Simulation summary

At the HSE06 level, manganese incorporated on the gallium sublattice next to oxygen incorporated on the nitrogen sublattice (Mn_{Ga}–O_{N}) in GaN (charge +1, spin 2, about Cs symmetry, nucleus: Ga with 4 N at 1.94 to 1.98 Å, 3.24 Å from the atom with the most spin) shows a quadrupole coupling eQVzz/h of ⁶⁹Ga of 8.73 MHz, a field-gradient asymmetry η of 0.12, a net spin on the atom (in its Voronoi cell) of 0.007 electrons, a net s spin on the atom (in its PAW sphere) of 0.003 electrons and a net p spin on the atom (in its PAW sphere) of 0.005 electrons.